Simulation summary

Calculations on CaLaO6Ti2 (Fm-3m, cubic) with BLYP yield a density of states within about 0.2 eV of the Fermi energy of 0.269 states/eV per atom.

Calculations on AgMo (Cmmm, orthorhombic) (+1.6% biaxial strain in the (001) plane) with DFT (LDA) yield a density of states within about 0.2 eV of the Fermi energy of 0.727 states/eV per atom, a mean Fermi velocity ⟨vF⟩ of 5.634 10⁵ m/s, an elastic strain energy of 9.055 meV/atom and an average in-plane stress (σxx + σyy)/2 (tensile > 0) of 5.741 GPa.